First-principles data

- clean TiN(100), reaction [C2H6N]* + Mo(PhEt)2 → [C2H6N]Mo(PhEt)* + PhEt (Mo(PhEt)2 = bis(ethylbenzene)molybdenum) at a full inhibitor layer of bis(dimethylamino)dimethylsilane (bound by SiMe2(NMe2)2 → SiC4H12N* + C2H6N*; 1.1 per nm²), surface cell area 1.78 nm²: optB88-vdW//r2SCAN+rVV10 (remark: not checked against measurements; a structure isn't fully relaxed; from a constrained structure, not a true saddle; the true top may be higher) transition-state energy relative to the separated reactants 1.20 eV